Relaxed structures from a DFT study of Te on Sb's site at the Sb core of the 90° Shockley partial in AlSb (F-43m)

They can include metastable forms and reference structures, such as a clean host or a free molecule. Learned potentials proposed many of the starting structures, and made any amorphous part.

The host after the guest has left (288 Al and 288 Sb atoms), relaxed in r2SCAN:
576
Lattice="21.3824 -21.4636 0.0156 23.9224 21.4636 -0.0279 0 0 17.4789" pbc="T T T"
Sb 22.241 -18.338 0.028
Al 24.736 -17.423 0.027
Sb 17.032 -14.788 0.018
Sb 24.625 -14.75 0.015
Al 19.564 -13.876 0.02
Al 27.111 -13.806 0.005
Sb 11.954 -11.204 0.015
Sb 19.553 -11.191 0.014
Al 22.083 -10.288 0.009
Sb 22.135 -7.609 0.009
Al 9.384 -6.685 0.017
Al 17.099 -6.713 0.005
Al 24.663 -6.698 0.004
Sb 39.499 -4.151 0.031
Sb 9.293 -3.996 0.024
Sb 17.232 -4.031 0.002
Sb 24.797 -4.022 0.006
Al 4.185 -3.125 0.018
Al 19.804 -3.144 0.007
Al 27.328 -3.105 -0.001
Sb 20.167 -0.481 0.007
Sb 27.628 -0.435 0.01
Al 22.709 0.448 0.009
Al 1.248 0.459 0.034
Al 30.166 0.479 0.003
Sb 38.501 3.037 0.014
Sb 8.294 3.138 -0.005
Sb 23.021 3.115 -0.002
Sb 30.6 3.137 -0.009
Sb 15.619 3.254 -0.005
Al 25.561 4.03 0.003
Al 41.045 3.988 0.004
Al 18.125 4.067 -0.006
Sb 18.201 6.718 -0.008
Sb 25.686 6.708 -0.004
Sb 33.282 6.685 -0.013
Al 35.846 7.539 -0.006
Al 20.705 7.604 -0.011
Al 28.222 7.602 0.001
Sb 20.733 10.269 -0.011
Sb 28.266 10.286 -0.004
Al 23.235 11.181 -0.012
Al 30.8 11.174 0
Sb 23.199 13.856 -0.011
Sb 30.779 13.864 -0.006
Al 18.197 14.652 -0.001
Al 25.707 14.757 -0.009
Sb 25.596 17.435 -0.01
Al 20.548 18.321 0.012
Sb 3.81 -0.454 0.09
Sb 41.488 -0.479 0.094
Al 8.659 0.464 0.088
Al 38.867 0.369 0.169
Al 15.103 0.665 0.288
Al 12.716 0.669 1.449
Al 34.044 0.414 1.935
Sb 13.325 -3.911 2.034
Al 13.266 -6.625 2.124
Sb 35.853 -4.295 2.127
Sb 31.467 -0.448 2.124
Sb 34.525 3.056 2.124
Sb 11.924 3.173 2.071
Al 9.468 7.652 2.125
Sb 18.469 -18.334 2.208
Al 20.981 -17.422 2.209
Sb 20.862 -14.749 2.201
Sb 28.358 -14.708 2.175
Al 15.742 -13.904 2.206
Al 23.374 -13.846 2.197
Sb 15.751 -11.198 2.193
Sb 23.35 -11.172 2.191
Sb 30.829 -11.162 2.163
Al 10.695 -10.259 2.205
Al 18.29 -10.292 2.201
Al 25.86 -10.255 2.19
Al 33.344 -10.33 2.173
Sb 33.339 -7.685 2.172
Sb 18.344 -7.601 2.205
Sb 25.91 -7.584 2.185
Sb 10.714 -7.538 2.199
Al 35.864 -6.92 2.164
Al 20.89 -6.711 2.197
Al 28.427 -6.682 2.174
Sb 5.5 -3.998 2.212
Sb 21.03 -4.031 2.205
Sb 28.555 -4.008 2.173
Al 8.026 -3.06 2.245
Al 15.966 -3.096 2.165
Al 23.581 -3.117 2.198
Al 31.082 -3.114 2.158
Sb 23.902 -0.449 2.217
Al 19.022 0.444 2.209
Al 26.466 0.467 2.223
Al 42.833 0.47 2.187
Sb 4.599 3.124 2.196
Sb 19.289 3.109 2.182
Sb 26.808 3.135 2.191
Al 37.161 3.883 2.189
Al 21.804 4.02 2.185
Al 29.383 4.014 2.206
Al 7.054 4.098 2.151
Al 14.376 4.15 2.156
Sb 37.128 6.604 2.182
Sb 21.926 6.694 2.176
Sb 29.486 6.703 2.189
Sb 14.444 6.789 2.179
Al 16.966 7.59 2.178
Al 24.441 7.61 2.179
Al 32.044 7.566 2.201
Sb 16.981 10.24 2.178
Sb 24.486 10.289 2.177
Sb 32.085 10.275 2.186
Al 19.482 11.135 2.178
Al 27.006 11.193 2.18
Sb 19.453 13.797 2.184
Sb 26.985 13.876 2.18
Al 21.937 14.731 2.177
Al 29.51 14.78 2.181
Sb 21.827 17.405 2.178
Al 24.309 18.325 2.175
Sb 23.977 21 2.184
Al 38.286 -3.331 2.25
Sb 16.506 -0.461 2.262
Al 5.096 0.472 2.26
Sb 7.702 -0.383 2.416
Sb 37.843 -0.704 2.492
Sb 35.27 -0.687 4.01
Sb 12.769 -0.415 3.984
Sb 14.513 -7.538 4.345
Al 34.732 -3.311 4.299
Al 12.151 -3.027 4.272
Sb 15.549 3.12 4.32
Al 10.728 4.135 4.284
Sb 10.715 6.787 4.299
Sb 22.244 -18.328 4.4
Al 24.742 -17.414 4.393
Sb 17.07 -14.759 4.386
Sb 24.63 -14.742 4.382
Al 19.595 -13.858 4.388
Al 27.128 -13.83 4.374
Sb 11.96 -11.203 4.386
Sb 19.574 -11.179 4.38
Sb 27.102 -11.16 4.37
Al 14.486 -10.253 4.369
Al 22.1 -10.279 4.377
Al 29.607 -10.263 4.353
Sb 22.155 -7.602 4.374
Sb 29.638 -7.6 4.357
Al 17.078 -6.678 4.385
Al 24.68 -6.685 4.37
Al 32.152 -6.736 4.353
Al 9.457 -6.568 4.388
Sb 39.538 -4.151 4.427
Sb 32.204 -4.072 4.357
Sb 17.175 -3.986 4.396
Sb 24.831 -4.013 4.369
Sb 9.482 -3.829 4.396
Al 4.16 -3.132 4.388
Al 19.769 -3.126 4.383
Al 27.367 -3.095 4.368
Sb 3.8 -0.459 4.395
Sb 20.118 -0.461 4.45
Sb 41.734 -0.471 4.401
Sb 27.774 -0.44 4.364
Al 15.273 0.443 4.431
Al 30.392 0.392 4.45
Al 39.229 0.443 4.432
Al 1.264 0.472 4.389
Al 22.678 0.453 4.407
Sb 23.025 3.119 4.371
Sb 30.673 3.08 4.375
Sb 38.583 3.074 4.359
Sb 8.233 3.258 4.364
Al 33.294 3.875 4.378
Al 18.059 4 4.36
Al 25.565 4.04 4.37
Al 41.1 4.025 4.366
Sb 33.326 6.602 4.377
Sb 18.173 6.667 4.359
Sb 25.693 6.722 4.363
Al 35.864 7.542 4.37
Al 20.681 7.571 4.361
Al 28.23 7.624 4.364
Al 13.213 7.655 4.359
Sb 20.722 10.24 4.36
Sb 13.211 10.299 4.355
Sb 28.287 10.315 4.362
Al 15.736 11.113 4.36
Al 23.223 11.166 4.362
Al 30.826 11.22 4.362
Sb 15.726 13.759 4.359
Sb 23.192 13.843 4.364
Sb 30.84 13.929 4.36
Al 18.216 14.658 4.381
Al 25.697 14.749 4.363
Sb 25.58 17.425 4.365
Al 20.594 18.309 4.372
Al 8.801 0.672 4.673
Al 11.179 0.665 5.813
Sb 11.907 3.173 6.45
Sb 30.84 -11.155 6.535
Sb 33.353 -7.64 6.548
Al 35.868 -6.82 6.55
Al 28.43 -6.682 6.545
Al 13.261 -6.623 6.549
Sb 35.856 -4.17 6.544
Sb 28.569 -4.016 6.546
Sb 13.316 -3.907 6.54
Al 23.594 -3.119 6.548
Al 31.075 -3.05 6.544
Sb 31.793 -0.495 6.544
Al 35.517 0.376 6.544
Al 26.507 0.461 6.53
Sb 34.723 2.986 6.543
Sb 19.262 3.095 6.549
Sb 26.821 3.134 6.541
Al 21.786 4.008 6.547
Al 29.395 4.018 6.536
Al 14.4 4.055 6.512
Sb 14.43 6.717 6.529
Sb 21.917 6.685 6.547
Sb 29.488 6.707 6.54
Al 16.945 7.568 6.538
Al 24.433 7.603 6.544
Al 32.046 7.568 6.537
Al 9.478 7.651 6.498
Sb 16.976 10.223 6.537
Sb 24.481 10.282 6.547
Sb 32.085 10.276 6.54
Al 19.481 11.115 6.547
Al 27 11.185 6.544
Sb 26.975 13.866 6.547
Al 29.498 14.761 6.539
Sb 18.465 -18.331 6.596
Al 20.979 -17.425 6.591
Sb 20.865 -14.748 6.578
Sb 28.36 -14.7 6.574
Al 15.781 -13.87 6.57
Al 23.378 -13.849 6.572
Sb 15.768 -11.174 6.551
Sb 23.351 -11.172 6.564
Al 10.695 -10.259 6.567
Al 18.306 -10.283 6.563
Al 25.861 -10.256 6.552
Al 33.349 -10.291 6.55
Sb 18.358 -7.599 6.555
Sb 25.912 -7.585 6.553
Sb 10.711 -7.541 6.569
Al 20.902 -6.71 6.556
Sb 5.475 -4.021 6.566
Sb 21.043 -4.033 6.55
Al 38.29 -3.183 6.57
Al 7.996 -3.083 6.566
Al 15.931 -3.065 6.604
Sb 23.953 -0.455 6.551
Sb 38.097 -0.495 6.591
Al 18.831 0.441 6.625
Al 4.91 0.477 6.615
Al 42.884 0.477 6.598
Sb 4.59 3.144 6.571
Al 37.261 3.95 6.558
Al 7.06 4.106 6.577
Sb 37.18 6.653 6.55
Sb 19.466 13.774 6.553
Al 21.942 14.733 6.553
Sb 21.841 17.409 6.561
Al 24.323 18.334 6.56
Sb 24.038 21.015 6.581
Sb 7.415 -0.451 6.672
Sb 16.217 -0.391 6.771
Sb 11.147 -0.442 8.342
Al 11.816 -3.055 8.636
Al 30.322 0.396 8.592
Al 10.739 4.121 8.643
Al 27.114 -13.802 8.747
Sb 27.093 -11.142 8.741
Al 14.493 -10.286 8.74
Al 22.094 -10.277 8.748
Al 29.605 -10.264 8.721
Sb 14.544 -7.586 8.712
Sb 22.145 -7.6 8.746
Sb 29.634 -7.602 8.73
Al 17.1 -6.71 8.744
Al 24.672 -6.691 8.738
Al 32.147 -6.738 8.739
Sb 32.196 -4.079 8.729
Sb 39.522 -4.146 8.724
Sb 17.232 -4.029 8.74
Sb 24.812 -4.017 8.737
Al 19.805 -3.143 8.74
Al 27.347 -3.099 8.718
Sb 20.167 -0.481 8.734
Sb 27.722 -0.44 8.71
Al 22.709 0.449 8.72
Sb 8.292 3.141 8.734
Sb 23.021 3.115 8.728
Sb 30.658 3.081 8.7
Sb 15.617 3.253 8.732
Al 33.278 3.885 8.697
Al 25.561 4.03 8.718
Al 18.122 4.067 8.731
Sb 33.318 6.61 8.702
Sb 18.2 6.718 8.725
Sb 25.684 6.71 8.726
Sb 10.706 6.772 8.681
Al 35.859 7.54 8.728
Al 13.213 7.624 8.71
Al 20.704 7.602 8.733
Al 28.22 7.604 8.721
Sb 13.209 10.276 8.71
Sb 20.735 10.265 8.737
Sb 28.265 10.289 8.728
Al 15.731 11.102 8.714
Al 23.235 11.182 8.734
Al 30.799 11.175 8.722
Sb 15.72 13.75 8.712
Sb 23.202 13.857 8.741
Sb 30.778 13.866 8.727
Al 18.206 14.66 8.72
Al 25.709 14.76 8.738
Sb 25.599 17.437 8.748
Al 20.579 18.309 8.745
Sb 22.238 -18.334 8.786
Al 24.734 -17.421 8.776
Sb 17.063 -14.756 8.765
Sb 24.628 -14.747 8.76
Al 19.589 -13.856 8.764
Sb 11.957 -11.203 8.754
Sb 19.567 -11.174 8.754
Al 9.382 -6.684 8.756
Sb 9.29 -3.995 8.765
Al 34.722 -3.312 8.783
Al 4.187 -3.122 8.77
Sb 41.701 -0.473 8.781
Al 39.192 0.444 8.771
Al 1.267 0.467 8.83
Al 8.652 0.465 8.831
Sb 38.572 3.078 8.77
Al 41.091 4.026 8.762
Sb 3.822 -0.45 8.855
Al 15.099 0.663 9.028
Sb 35.214 -0.686 9.05
Al 12.715 0.669 10.186
Sb 37.786 -0.695 10.716
Sb 13.326 -3.911 10.773
Sb 11.925 3.173 10.809
Sb 28.357 -14.71 10.916
Al 15.732 -13.914 10.946
Al 23.368 -13.851 10.942
Sb 15.746 -11.206 10.935
Sb 23.344 -11.177 10.933
Sb 30.826 -11.165 10.905
Al 10.696 -10.261 10.941
Al 18.286 -10.297 10.941
Al 25.854 -10.261 10.93
Al 33.342 -10.335 10.915
Sb 33.333 -7.691 10.918
Sb 18.341 -7.605 10.944
Sb 25.9 -7.591 10.925
Sb 10.714 -7.54 10.937
Al 35.856 -6.922 10.932
Al 20.887 -6.714 10.933
Al 28.416 -6.69 10.914
Al 13.266 -6.625 10.864
Sb 21.027 -4.033 10.939
Sb 28.531 -4.019 10.911
Al 38.258 -3.319 10.898
Al 15.967 -3.095 10.904
Al 23.578 -3.12 10.921
Al 31.052 -3.126 10.919
Sb 23.893 -0.452 10.923
Sb 31.351 -0.457 10.899
Al 19.026 0.442 10.941
Al 26.453 0.466 10.88
Sb 34.485 3.038 10.939
Sb 4.599 3.123 10.943
Sb 19.291 3.108 10.916
Sb 26.806 3.133 10.9
Al 37.126 3.86 10.929
Al 21.807 4.018 10.918
Al 29.38 4.012 10.877
Al 7.054 4.096 10.894
Al 14.377 4.15 10.893
Sb 37.117 6.588 10.917
Sb 21.927 6.691 10.917
Sb 29.486 6.701 10.898
Sb 14.444 6.789 10.913
Al 9.467 7.649 10.866
Al 16.968 7.588 10.909
Al 24.442 7.607 10.914
Al 32.043 7.567 10.885
Sb 16.982 10.237 10.9
Sb 24.487 10.287 10.919
Sb 32.085 10.275 10.9
Al 19.478 11.144 10.917
Al 27.007 11.191 10.916
Sb 19.445 13.809 10.92
Sb 26.985 13.875 10.924
Al 21.93 14.738 10.925
Al 29.51 14.778 10.92
Sb 21.814 17.412 10.939
Al 24.298 18.328 10.931
Sb 18.456 -18.344 10.98
Al 20.969 -17.429 10.971
Sb 20.855 -14.755 10.95
Sb 35.832 -4.302 10.958
Sb 5.5 -3.999 10.959
Al 8.026 -3.061 10.989
Sb 16.51 -0.461 10.998
Al 5.094 0.471 11.026
Al 42.777 0.454 11.012
Sb 23.941 21 10.967
Al 33.887 0.401 11.067
Sb 7.701 -0.384 11.163
Sb 12.775 -0.415 12.723
Al 12.155 -3.027 13.011
Al 10.731 4.129 13.023
Sb 10.714 6.779 13.038
Al 24.738 -17.419 13.139
Sb 17.022 -14.813 13.131
Sb 24.623 -14.749 13.125
Al 19.555 -13.892 13.131
Al 27.121 -13.838 13.115
Sb 11.956 -11.21 13.125
Sb 19.551 -11.206 13.121
Sb 27.09 -11.171 13.11
Al 14.48 -10.26 13.11
Al 22.08 -10.298 13.117
Al 29.595 -10.277 13.094
Sb 22.137 -7.619 13.113
Sb 29.616 -7.616 13.099
Sb 14.512 -7.543 13.085
Al 32.13 -6.766 13.1
Al 17.076 -6.682 13.125
Al 24.661 -6.699 13.107
Al 9.459 -6.57 13.127
Sb 32.181 -4.109 13.099
Sb 39.483 -4.117 13.124
Sb 17.176 -3.989 13.134
Sb 24.799 -4.025 13.105
Sb 9.487 -3.831 13.135
Al 34.672 -3.243 13.103
Al 4.153 -3.135 13.135
Al 19.769 -3.128 13.119
Al 27.327 -3.109 13.095
Sb 41.405 -0.473 13.122
Sb 27.614 -0.439 13.088
Al 38.691 0.32 13.111
Al 22.683 0.449 13.129
Al 30.144 0.475 13.069
Sb 38.464 3.011 13.118
Sb 15.553 3.12 13.057
Sb 23.027 3.115 13.103
Sb 30.597 3.132 13.092
Sb 8.236 3.252 13.103
Al 18.065 3.999 13.096
Al 25.566 4.034 13.09
Al 33.194 3.992 13.1
Al 41.019 3.959 13.121
Sb 18.176 6.665 13.093
Sb 25.696 6.715 13.095
Sb 33.281 6.682 13.097
Al 35.847 7.532 13.104
Al 13.213 7.642 13.097
Al 20.683 7.574 13.101
Al 28.233 7.618 13.086
Sb 20.719 10.246 13.1
Sb 13.208 10.283 13.092
Sb 28.289 10.309 13.094
Al 15.741 11.07 13.093
Al 23.222 11.167 13.103
Al 30.827 11.217 13.086
Sb 15.731 13.704 13.09
Sb 23.185 13.845 13.109
Sb 30.843 13.925 13.093
Al 18.189 14.68 13.104
Al 25.692 14.747 13.107
Sb 25.57 17.424 13.115
Al 20.539 18.342 13.11
Sb 22.242 -18.337 13.152
Sb 35.099 -0.632 13.153
Sb 3.772 -0.464 13.153
Sb 20.122 -0.463 13.182
Al 15.28 0.443 13.169
Al 1.222 0.458 13.168
Al 8.81 0.668 13.413
Al 11.188 0.664 14.553
Sb 35.815 -4.317 15.244
Al 33.804 0.373 15.175
Sb 11.912 3.172 15.19
Al 9.471 7.633 15.237
Sb 18.432 -18.36 15.331
Al 20.952 -17.443 15.327
Sb 20.842 -14.767 15.316
Sb 28.354 -14.709 15.312
Al 15.719 -13.928 15.309
Al 23.359 -13.862 15.31
Sb 15.741 -11.217 15.29
Sb 23.336 -11.186 15.303
Sb 30.824 -11.178 15.274
Al 10.695 -10.259 15.306
Al 18.281 -10.31 15.302
Al 25.847 -10.268 15.291
Al 33.335 -10.334 15.289
Sb 33.327 -7.693 15.284
Sb 18.344 -7.621 15.295
Sb 25.89 -7.597 15.293
Sb 10.714 -7.541 15.308
Al 35.852 -6.936 15.28
Al 20.888 -6.723 15.297
Al 28.406 -6.697 15.283
Al 13.263 -6.622 15.288
Sb 5.48 -4.03 15.302
Sb 21.029 -4.045 15.292
Sb 28.513 -4.026 15.287
Sb 13.32 -3.906 15.279
Al 38.226 -3.314 15.334
Al 7.999 -3.088 15.303
Al 15.935 -3.064 15.343
Al 23.578 -3.128 15.293
Al 31.03 -3.139 15.274
Sb 23.911 -0.461 15.301
Sb 31.277 -0.468 15.271
Al 42.663 0.426 15.324
Al 4.921 0.473 15.348
Al 26.443 0.476 15.291
Sb 34.44 3.019 15.276
Sb 4.596 3.137 15.307
Sb 19.267 3.096 15.289
Sb 26.791 3.142 15.286
Al 37.085 3.828 15.3
Al 21.794 4.004 15.287
Al 29.35 4.041 15.28
Al 7.063 4.1 15.315
Al 14.405 4.052 15.251
Sb 37.106 6.565 15.293
Sb 14.432 6.713 15.268
Sb 21.922 6.682 15.285
Sb 29.474 6.724 15.283
Al 16.952 7.554 15.278
Al 24.441 7.595 15.283
Al 32.022 7.609 15.28
Sb 16.981 10.204 15.276
Sb 24.484 10.275 15.284
Sb 32.076 10.304 15.282
Al 19.473 11.132 15.282
Al 27.006 11.174 15.283
Sb 19.443 13.798 15.285
Sb 26.978 13.857 15.284
Al 21.922 14.745 15.29
Al 29.502 14.751 15.277
Sb 21.799 17.425 15.295
Al 24.287 18.337 15.297
Sb 23.888 21.007 15.317
Sb 7.423 -0.456 15.409
Al 18.843 0.442 15.365
Sb 37.757 -0.683 15.469
Sb 16.226 -0.389 15.51
Sb 11.154 -0.443 17.08
Sb 35.104 -0.693 17.185
Al 34.714 -3.32 17.414
Al 11.82 -3.056 17.374
Al 10.741 4.117 17.383
Sb 10.705 6.766 17.421
Sb 15.727 13.705 17.449
Sb 27.088 -11.146 17.479
Al 14.49 -10.29 17.476
Al 29.6 -10.271 17.459
Sb 14.543 -7.588 17.451
Sb 29.624 -7.61 17.465
Al 32.139 -6.761 17.466
Sb 32.194 -4.1 17.452
Al 33.196 3.993 17.45
Al 13.213 7.614 17.451
Sb 13.208 10.262 17.453
Al 15.736 11.066 17.458
